D022 VPt3 (space group I4/mmm), Fe substituting for Pt (site 2 of 2), 1 in 24 by r2SCAN => density of states within about 0.4 eV of the Fermi level 0.822 states/eV per atom, spin polarisation near the Fermi level 27.84 %, net spin moment of the cell 12.63 μB, largest spin moment on one atom 3.375 μB